At the sX-LDA level, the (010) surface of InGaAsSb [Cm] (d_slab = 6.5 Å) shows a calculated minimum direct band gap of 0.800 eV.

At the BEEF-vdW level, the (110) surface of Ti2Ga3 [P4/m] (d_slab = 8.8 Å) (remark: doubtful: it includes the strain energy of another functional's geometry) shows a surface energy σ of 1.94 J/m^2.

At the PET-MAD-S 1.6 (machine-learned potential) level, Ta3Au2 [I4/mmm] (remark: without LO-TO splitting) shows a maximum zone-center phonon frequency (no LO-TO splitting) of 179 1/cm.

At the HSE06+D3(BJ) level, a neutral Y-site vacancy (V_Y) in Y2CI2 [R-3m] (35-atom supercell) shows a calculated HOMO-LUMO gap of 0.589 eV, a total spin magnetic moment of the cell of 3 Bohr magnetons and a highest spin moment of any atom of 0.606 Bohr magnetons.

At the DFT-LDA level, the (11-20) surface of Ba2AuP [R3m] (d_slab = 11.4 Å) shows an EA of 2.42 eV.

According to PET-OMAD-S (machine-learned potential), CaLa3Te4 [P6_3/mmc] has a bulk modulus B of 48 GPa.

According to DFT (PBEsol), cadmium diarsenide [Pna2_1] has a calculated band gap of 0.87 eV. In the lab, CdAs2 (I4122) shows a band gap of 1.0 eV (298 K).

According to OFR2, the (100) surface of MgAg8In2 [C2/m] (d_slab = 21.5 Å) (remark: doubtful: it includes the strain energy of another functional's geometry) has a surface energy σ of 0.90 J/m^2.

At the vdW-DF3-opt1 level, the (110) surface of Rb4Hg2O [C2/m] (12.3 Å film) shows a DOS near EF (about ±0.2 eV) of 0.464 states/eV per atom.

At the DFT-LDA level, O substituting for P in LaNiP [P63/mmc] (1 in 12) shows a DOS near EF (about ±0.4 eV) of 0.556 states/eV per atom.

According to HISS, the (110) surface of MoCu [P4/mmm] (d_slab = 5.4 Å) (remark: doubtful: it includes the strain energy of another functional's geometry) has a surface energy σ of 2.78 J/m^2.

At the HSE12 level, Sc4Ru2ZnGa [R-3m] shows a DOS near EF (about ±0.4 eV) of 0.380 states/eV per atom.

According to DFT-LDA, Mg6SiCTe2 [Fm-3m] has a bulk modulus B of 60 GPa.

According to DFT (PBEsol), a neutral interstitial O atom (O_i) in Zr5TiN6 [P-3m1] (36-atom supercell) has a DOS near EF (about ±0.4 eV) of 0.312 states/eV per atom.

According to HSE06 hybrid DFT, AuCu8 [I4/mmm] has a calculated band gap of 0.00 eV.

According to DFT (PBEsol), the (100) surface of BaPdGeSi2 [I4mm] (8.8 Å film) has a surface energy σ of 0.90 J/m^2.

At the HSE06 hybrid DFT level, the (110) surface of PtCuAl [F-43m] (d_slab = 6.1 Å) shows a vacuum work function of 4.45 eV.

At the DFT (PBEsol) level, a neutral Cu-site vacancy (V_Cu) in CuMnSnSe4 [Imma] (28-atom supercell) shows an avg. 1NN radial relaxation around the defect (+ outward, − inward) of 0.014 Å and a maximum atomic displacement in the host lattice of 0.060 Å.

At the r2SCAN meta-GGA level, a neutral interstitial O atom (O_i) in AuHf [P4/nmm] (32-atom supercell) shows a DOS near EF (about ±0.4 eV) of 0.434 states/eV per atom.

At the r2SCAN+D3(BJ)+SOC level, a neutral Ti-on-Au antisite (Ti_Au) in TiAu2Sn [P4/mmm] (32-atom supercell) shows a DOS near EF (about ±0.4 eV) of 0.661 states/eV per atom.

According to DFT (PBEsol), Y2Ge3 [Immm] has an E_form of -0.83 eV per atom.

According to DFT (PBEsol), a neutral Mo-on-Al antisite (Mo_Al) (site 3 of 5) in MoRuCoAl9 [P1] (36-atom supercell) has a DOS near EF (about ±0.4 eV) of 0.429 states/eV per atom, a spin polarisation near the Fermi level of -26.33 %, a total spin magnetic moment of the cell of 2.904 Bohr magnetons and a highest spin moment of any atom of 0.888 Bohr magnetons.

At the DFT (PBEsol) level, a neutral Se-site vacancy (V_Se) (3-fold site) in Chevrel phase PuMo6Se8 (30-atom host supercell, chemical potentials taken from the elemental phases) shows a formation energy of 2.96 eV.

According to HSE06 hybrid DFT, a neutral Zn-site vacancy (V_Zn) (site 1 of 2) in Sr4Pd5Zn3 [P-6m2] (36-atom supercell) has a DOS near EF (about ±0.4 eV) of 0.313 states/eV per atom.